[scalar-relativistic r²SCAN] isolated V⁰–Os⁰ atom pair, lowest electronic state found, the interaction energy over the bare nuclei's repulsion (remark: not checked against measurements): screening function φ(0.7 Å) = 0.0188, screening function φ(0.8 Å) = 0.0120, screening function φ(0.9 Å) = 0.00776